Computed values

## Si–O bond-breaking reaction between HF and the borosilicate glass model anion Si(OH)3-OB(OH)3⁻ under aqueous conditions, plus 3 explicit H2O, etchant conc. 1 M, proceeding associatively
r²SCAN-D4/SMD//B3LYP-D4 results
remark: this method missed its lab check
ΔG of the reactant complex vs. separated reactants (25 °C): -10.7 kJ mol⁻¹
G_rel of the Si–F bond-forming, H-transfer transition state TS1 (25 °C, zero at separated reactants): 47.1 kJ mol⁻¹
Gibbs free energy of the intermediate (adduct) relative to the separated reactants at 25 °C: 6.0 kJ mol⁻¹
free energy of the second transition state (Si–O bond breaking) relative to the isolated reactants at 25 °C: 11.6 kJ mol⁻¹
ΔG(separated reactants → product complex) at 25 °C: -19.0 kJ mol⁻¹

## H out-diffusion at the Pd(100) surface, H areal density 1.6 nm⁻², from the energetically preferred site 2.15–4.3 Å below the surface to that in the top 2.15 Å
BEEF-vdW on rescaled rev-vdW-DF2 geometries results
overall barrier height excluding zero-point energy: 0.10 eV

## amorphous In-Ga oxide (In:Ga = 3:1), In atom (bonded to 6 O; 3.62 Å from the defect) at an O vacancy (charge +2; the missing O was bonded to 2 In and 1 Ga; nearest metals In at 2.5 Å, In at 2.6 Å, Ga at 2.9 Å, Ga at 3.1 Å and In at 3.5 Å)
r2SCAN results
remark: such values missed their lab check, which had only other elements; a learned potential made the glass; the sign means little, as η is near 1
¹¹⁵In C_Q: -234 MHz
quadrupolar asymmetry parameter ηQ: 0.91

## Mo(CO)6 adsorbed on an amorphous Si2N2O surface terminated with 1.7 NH2, 3.4 OH and 3.4 NH groups per nm², undissociated, 0.85 molecules/nm²
r²SCAN+rVV10 results
remark: not checked against measurements; one small patch, and a learned potential made the glass; the surface is metastable, as it has a lower form
adsorption energy (negative if bound): -0.63 eV

## the gas-phase ion-pair formation e⁻ + Ru(Me-amd)(CO) → Ru(CO)⁺ + Me-amd⁻ + e⁻, Me-amd: N,N'-dimethylacetamidinato
B2GP-PLYP-D3(BJ)//ωB97X-D3(BJ) results
remark: not checked against measurements
thermochemical threshold Eth(0 K): 9.54 eV

## gas-phase ion-pair formation e⁻ + VO(OMe) → VO⁺ + OCH3⁻ + e⁻
B2GP-PLYP-D3(BJ)//ωB97X-D3(BJ) results
remark: not checked against measurements
thermochemical threshold Eth(0 K): 9.72 eV

## low quartz (SiO2), (S_{O} + Al_{Si}) complex, charge +1, atom: O with 1 Si at 1.73 Å, 1 S at 1.79 Å and 1 Al at 1.87 Å, 1.2 Å from the defect
r2SCAN results
QTAIM atomic charge of O in the ground state: -1.38 e
Δq_Bader(O) relative to the pristine bulk: 0.24 e

## parallel bilayer of MoSe2 with its upper layer shifted 5/12 of the cell's long diagonal from AbA AbA stacking, at +1% biaxial strain, sites lettered from the bottom, anions in capitals, AbA BcB is at 1/3
r²SCAN+rVV10 results
remark: not checked against measurements
relative energy with respect to AbA BcB stacking: 9.00 meV per unit cell
d_int (distance between the layers' facing atomic planes): 3.303 Å
Δφ (electrostatic potential in vacuum, above minus below): -33.0 mV

## adsorbed F monomer on the p(2×2) buckled-dimer phase of clean Si(100)
rev-vdW-DF2 results
remark: not checked against measurements
energy of adsorption from the free atom (negative for stable adsorption): -5.593 eV

## single interstitial Ru atom in a-Ta2O5, mean of per-cell minimum-energy sites
HSE06 on r²SCAN geometries results
remark: not checked against measurements; a learned potential made the glass
E(3+/4+) - E_VBM: 1.97 eV
E(2+/3+) - E_VBM: 2.68 eV
E(+/2+) - E_VBM: 3.38 eV
E(0/+) - E_VBM: 3.43 eV

## monoclinic ZrO2, Ru_{i}, atoms exchanged with reservoirs of the pure elements
HSE06 results
remark: a lower state may be missing; a hybrid suits this metal reservoir poorly; not checked against measurements
defect formation energy of the 0 charge state for EF at the valence band edge: 4.29 eV
defect formation energy of the -2 charge state for EF at the valence band edge: 13.61 eV

## hydroxylated α-Al2O3(0001) (15.3 bridging OH/nm²), band of the antisymmetric deformation of CH3 bonded to Si (6 modes per cell) at the reacting site after the step O-H* + SiMe3Cl → O-SiMe3* + HCl, 1.4 nm² surface cell
r²SCAN+rVV10 results
remark: not checked against measurements; the product may have lower forms
IR band intensity per simulation cell (electric field along the surface normal): 9.0 km/mol

## amorphous In2O3, In atom (bonded to 6 O at 2.09 to 2.31 Å), pristine, quenched model 3
LAK on r²SCAN geometries results
remark: such values missed their lab check, which had only other elements; a learned potential made the glass
¹¹⁵In C_Q: 140 MHz

## In-Ga-Zn oxide (amorphous, 2:1:1 metal atomic ratio), O atom (bonded to 2 In and 1 Ga; 3.90 Å from the defect) at interstitial H (charge -1; as a hydroxyl; nearest metals Ga at 2.5 Å, Ga at 2.6 Å, In at 2.8 Å, Ga at 3.1 Å and Ga at 3.1 Å)
r2SCAN results
remark: not checked against measurements; a learned potential made the glass; it may ionize in a larger cell; metals trap two of the electrons, and in HSE06 such forms are almost never as stable as charge +1; includes a lasting rearrangement of the glass; without the cell's charged background, about 0.2 eV higher per unit of positive charge; with the core hole its sign may differ
initial-state O 1s binding energy relative to the average for oxygen in the defect-free film: -0.40 eV
initial-state contribution to the O 1s binding energy shift, referenced to the same atom with no defect present: -0.22 eV

## hydroxylated wurtzite ZnO(0001) with 5.6 bridging OH per nm², after replacing 3.7 OH per nm² by F, 1.08 nm² supercell
r²SCAN+rVV10 results
remark: the polar slab has an unscreened field
energy of the highest occupied electronic state in the slab's upper half, with the vacuum level at zero: -5.94 eV
E_CBM − E_vac for the slab's top half: -4.30 eV

## W substituting for one Ta atom at a depth of 1.3 Å in Al-terminated Al3Ta(110)
RPBE on rescaled rev-vdW-DF2 geometries results
remark: the same calculation in rev-vdW-DF2 missed its lab check on pure metals
substitutional energy of W at the Ta site (μ_W and μ_Ta from the pure solids): 0.70 eV
energy change on moving the impurity to this site from an equivalent site 4.0 Å below the surface: 0.08 eV